First-principles data

hexagonal ruthenium metal (space group P6<sub>3</sub>/mmc), randomly placed S atoms on Ru sites, 12.0 defects per 100 lattice sites, static lattice, directionally averaged
functional: PBEsol + Kubo-Greenwood
remark: many defects may have changed form on relaxing
electrical resistivity in the T → 0 limit: 73.5 micro-ohm cm
ρ<sub>res</sub>/c (c = defect concentration): 6.1 μΩ cm per % of sites

Ru<sub>48</sub>W<sub>12</sub>N<sub>40</sub> (amorphous), melt-quenched, frozen ions
functional: LDA + Kubo-Greenwood on PBEsol geometries
remark: the same calculation in r2SCAN missed its lab check on glasses; a learned potential made the glass
resistivity at 0 K: 193 micro-ohm cm

Ta (space group Im-3m), randomly placed Nb atoms on Ta sites, 12.0 per 100 lattice sites, atoms at rest, averaged over directions
functional: LDA + Kubo-Greenwood on PBEsol geometries
remark: spin-orbit coupling, which is left out, would probably raise it
electrical resistivity in the T → 0 limit: 1.5 micro-ohm cm
ρ<sub>res</sub>/c (c = defect concentration): 0.12 μΩ cm per % of sites

orthorhombic titanium disilicide (space group Fddd), randomly placed Pd atoms on Ti sites, 2.9 defects per 100 lattice sites, i.e. 9% of the Ti sublattice, static lattice, directionally averaged
functional: PBEsol + Kubo-Greenwood
electrical resistivity in the T → 0 limit: 122 micro-ohm cm
ρ<sub>res</sub>/c (c = defect concentration): 43 μΩ cm per % of sites

Mo<sub>48</sub>N<sub>12</sub>O<sub>40</sub> (amorphous), melt-quenched, frozen ions
functional: r²SCAN + Kubo-Greenwood on PBEsol geometries
remark: this method missed its lab check on glasses; the true value may be far higher, owing to localization; a learned potential made the glass
resistivity at 0 K: 381 micro-ohm cm

Mo3Al (space group Pm-3n), randomly placed interstitial O atoms, 3.1 per 100 lattice sites, atoms at rest, averaged over directions
functional: LDA + Kubo-Greenwood on PBEsol geometries
remark: not checked against measurements
electrical resistivity in the T → 0 limit: 68.8 micro-ohm cm
ρ<sub>res</sub>/c (c = defect concentration): 22 μΩ cm per % of sites

W (space group Im-3m), randomly placed Ti atoms on W sites, 3.0 per 100 lattice sites, atoms at rest, averaged over directions
functional: PBEsol + Kubo-Greenwood
remark: the extrapolation to zero broadening is over 20% unsure; spin-orbit coupling, which is left out, would probably raise it
electrical resistivity in the T → 0 limit: 2.8 micro-ohm cm
ρ<sub>res</sub>/c (c = defect concentration): 0.93 μΩ cm per % of sites

cubic iridium (space group Fm-3m), randomly placed Ru atoms on Ir sites, 5.8 defects per 100 lattice sites, static lattice, directionally averaged
functional: LDA + Kubo-Greenwood on PBEsol geometries
remark: the extrapolation to zero broadening is over 20% unsure; spin-orbit coupling, which is left out, would probably raise it
electrical resistivity in the T → 0 limit: 0.86 micro-ohm cm
ρ<sub>res</sub>/c (c = defect concentration): 0.15 μΩ cm per % of sites